Calculated properties

Q: What does HSEsol give for orthorhombic YbNiGa(001) [Pnma, #62] (thickness t = 3.7 Å)?
A: The mean density of states in a window of roughly ±0.2 eV centred on E_F is 0.554 states/eV per atom.

Q: What does r2SCAN give for an O_N center (next to 3 Zr) in rhombohedral Zr3Si3N8 [R3, #146] (1 of 16 replaced)?
A: The energy of substitution is -1.54 eV.

Q: What does HSE06 give for tetragonal BaCaTe4(100) [P4/nbm, #125] (thickness t = 13.8 Å)?
A: The E_vac − E_CBM is 3.40 eV.

Task: estimate the PET-OMAD-S (machine-learned potential) result for rhombohedral Pd6TeS5 [R32, #155].
Answer: ΔE_f -0.25 eV/atom

Q: What does r²SCAN+rVV10 give for tetragonal LaAuCuGa2(110) [P4/nmm, #129] (thickness t = 8.7 Å)?
A: The γ_surf is 1.34 J/m².

Task: estimate the PBEsol result for tetragonal Zr4CoPt [I422, #97] (remark: without LO-TO splitting).
Answer: highest-frequency Γ mode without LO–TO splitting 201 cm^-1

Q: What does LDA give for a Pt_Rh center in tetragonal Ba2RuRhGe2 [P-4m2, #115] (1 of 4 replaced) (remark: doubtful: it includes the strain energy of another functional's geometry)?
A: The energy of substitution is -0.18 eV.

Q: What does HSE03+SOC give for monoclinic Li2HgHF6(100) [C2/m, #12] (thickness t = 11.2 Å)?
A: The E_vac − E_CBM is 8.05 eV.